RPBE//r2SCAN+rVV10 gives the reaction Hf(NMe2)4 → Hf(NMe2)3* + NMe2* (dissociative adsorption) on bare Mo(110) (1.12 nm² cell) (remark: not checked against measurements) an adsorption energy before reaction (negative if bound) of -0.08 eV and a reaction energy with the separated reactants as the zero of energy, to the product of -0.17 eV.
r2SCAN+rVV10 gives the etch step *AlF + HF(g) → *AlF-F + H (on 1 O) (HF splitting its H-F bond; once the site has reacted with 1 HF) on bare (0001) surface of α-Al2O3 (1.37 nm² cell) (remark: not checked against measurements) an adsorption energy before reaction (negative if bound) of -0.74 eV, a reaction energy with the separated reactants as the zero of energy of -0.44 eV and an energy of the lowest-lying product found for the same dissociation relative to the separated reactants (connectivity may differ from that written) of -0.86 eV.
RPBE//r2SCAN+rVV10 gives the reaction PH3(g) + CH3* → PH2* + CH4(g) (exchange with a surface group; the molecule's H atom bonds to the surface group's C atom, and the rest of the molecule stays on the surface) at a surface Ga atom on otherwise clean mixed-dimer GaP(001)-(2×4) surface (a neighbouring P bears H, 2.36 nm² cell) (remark: not checked against measurements) an adsorption energy before reaction (negative if bound) of -0.14 eV, a reaction energy ΔE, separated reactants → separated products of -0.66 eV, a reaction energy excluding product desorption (separated reactants to adsorbed products) of -0.59 eV and a desorption energy E_des (gaseous product) of -0.07 eV.
r2SCAN+rVV10 predicts that the etch step (*O)3Si(CH3) + H(g) → (*O)3Si(CH2•) + H2(g) (H• taking H) on α-cristobalite SiO2(101) at a single-silanol coverage of 4.9 groups/nm² (1.63 nm² cell) (remark: not checked against measurements) has a reactant adsorption energy (negative if bound) of -0.09 eV, an overall reaction energy (isolated reactants to isolated products) of -0.10 eV, a final-state energy relative to the separated reactants (products still adsorbed) of -0.16 eV and a desorption energy E_des of the volatile product of 0.06 eV.
RPBE//r2SCAN+rVV10 predicts that the ligand transfer F* + HCl → Cl* + HF, which hands Cl to a top Al atom (originally bonded to 6 F) on α-AlF3(01-12) at its sixfold-coordinated site (1.92 nm² cell) (remark: not checked against measurements) has an adsorption energy before reaction (negative if bound) of -0.37 eV, an overall reaction energy, separated reactants to separated products of 0.41 eV, an E(adsorbed products) − E(separated reactants) of -0.39 eV and a desorption energy of the product molecule of 0.81 eV.
HSE06-D3(BJ)//r2SCAN+rVV10 gives the reaction NH3(g) + CH3* → NH2* + CH4(g) (exchange with a surface group; the molecule's H atom bonds to the surface group's C atom, and the rest of the molecule stays on the surface) at a surface Ga atom on GaN(0001) surface with spectator H adatoms away from the reaction site (H on three top atoms in four, a neighbouring Ga bears H, 1.05 nm² cell) (remark: not checked against measurements) an adsorption energy before reaction (negative if bound) of -1.95 eV, a reaction energy ΔE, separated reactants → separated products of -0.67 eV and a reaction energy excluding product desorption (separated reactants to adsorbed products) of -0.62 eV.
HSE06-D3(BJ)//r2SCAN+rVV10 predicts that the reaction BH3(g) → BH2* + H* (dissociative adsorption; BH2 goes to the Ge atom and H to the Si atom) at the two atoms of one dimer (bare Si and bare Ge) on hydrogen-passivated (2×1) reconstruction of the silicon (001) surface, outside the reaction site (2.36 nm² cell) (remark: not checked against measurements) has an adsorption energy before reaction (negative if bound) of -1.99 eV.
RPBE//r2SCAN+rVV10 gives the reaction O-GaEt2* + H2O → O-GaEt(OH)* + C2H6 (co-reactant's ligand exchange; following O-H* + GaEt3 → O-GaEt2* + C2H6; the grafted Ga is bonded to two O of the surface) on amorphous InGaZnO4 surface with an OH density of 6.9 nm⁻² (1.16 nm² cell) (remark: not checked against measurements; one patch of a glass that a learned potential made; other bonds change too) an adsorption energy before reaction (negative if bound) of -0.20 eV.
ωB97M-V//r2SCAN+rVV10 gives the reaction Si-H* + AlEt3 → Si-AlEt2* + C2H6 (ligand exchange on a hydrogen-ended surface) on dimerized Si(100)-(2×1), θ(H) = 1 ML, one H on every dimer atom (1.18 nm² cell) (remark: not checked against measurements) an adsorption energy before reaction (negative if bound) of -0.78 eV, a reaction energy ΔE, separated reactants → separated products of -0.89 eV, a reaction energy excluding product desorption (separated reactants to adsorbed products) of -1.21 eV and a desorption energy E_des (gaseous product) of 0.33 eV.
ωB97M-V//r2SCAN+rVV10 predicts that the ligand transfer F* + GeCl4 → Cl* + GeFCl3, which hands Cl to a top Zr atom (originally bonded to 5 F and 3 O) on ZrO2(-111) (monoclinic, fluorinated surface, 18.0 F/nm²) (1.33 nm² cell) (remark: not checked against measurements; the starting site has a lower form; the surface is metastable, as it has a lower form) has an adsorption energy before reaction (negative if bound) of -0.52 eV, an overall reaction energy, separated reactants to separated products of 0.50 eV, an E(adsorbed products) − E(separated reactants) of 0.18 eV and a desorption energy of the product molecule of 0.31 eV.
RPBE//r2SCAN+rVV10 predicts that the etch step SOCl2(g) → Cl (on 3 Mo) + SOCl (near the surface, with no covalent bond to it) (SOCl2 breaking its S-Cl bond) on monolayer MoS2, with one top S in 16 missing (1.40 nm² cell) (remark: not checked against measurements) has a reactant adsorption energy (negative if bound) of 0.24 eV.
r2SCAN+rVV10 gives the reaction N-SiH2I* + H → N-SiH2* + HI (ligand's removal by a hydrogen atom; following N-H* + SiH2I2 → N-SiH2I* + HI; the grafted Si is bonded to one NH of the surface) on β-Si3N4(0001) with 6.0 NH2 and 6.0 NH per nm² (1.50 nm² cell) (remark: not checked against measurements; no other adsorption site was searched) a reactant adsorption energy (negative if bound) of -0.17 eV.
rev-vdW-DF2//r2SCAN+rVV10 gives the ligand transfer F* + Al(CH3)3 → CH3* + AlF(CH3)2, which hands CH3 to a top Hf atom (originally bonded to 5 F and 3 O) on HfO2(-111) (monoclinic, fluorinated surface, 18.3 F/nm²) (1.31 nm² cell) (remark: not checked against measurements; the starting site has a lower form; the surface is metastable, as it has a lower form) an adsorption energy before reaction (negative if bound) of -0.61 eV, an overall reaction energy, separated reactants to separated products of 0.22 eV, an E(adsorbed products) − E(separated reactants) of -1.19 eV and a desorption energy of the product molecule of 1.41 eV.
ωB97M-V//r2SCAN+rVV10 predicts that the reaction S-H* + Hf(NMe2)4 → S-Hf(NMe2)3* + HNMe2 (first ligand exchange) on zinc-blende ZnS(110), with one H2S for each top Zn, a third of them split into SH and H (1.22 nm² cell) (remark: not checked against measurements; the reference surface relaxed to a lower form) has an adsorption energy before reaction (negative if bound) of -0.90 eV, a reaction energy ΔE, separated reactants → separated products of -1.48 eV, a reaction energy ΔE, separated reactants → separated products, at the most favorable site found of -1.56 eV, a reaction energy excluding product desorption (separated reactants to adsorbed products) of -2.26 eV and a desorption energy E_des (gaseous product) of 0.78 eV.
RPBE//r2SCAN+rVV10 gives the reaction PH3(g) → PH2* + H* (dissociative adsorption; PH2 goes to the Si atom and H to the C atom) at the two atoms of one dimer (bare Si and bare C) on clean Si(001)-2×1 (2.36 nm² cell) (remark: not checked against measurements; the adsorbed state is at another site) an adsorption energy before reaction (negative if bound) of -0.71 eV.
RPBE//r2SCAN+rVV10 predicts that the reaction W(CO)6 → W(CO)5* + CO* (dissociative adsorption) on uncovered Cu(111) surface (0.88 nm² cell) (remark: not checked against measurements) has an adsorption energy before reaction (negative if bound) of 1.94 eV and a reaction energy with the separated reactants as the zero of energy, to the product of 0.74 eV.